First-principles data

Q: What does DFT (PBEsol) give for Na2HgSnSeS3 in P1?
A: The static dielectric constant is 11.

Task: estimate the DFT (r2SCAN) result for BaMg2SbBi in Cm.
Answer: static dielectric constant 15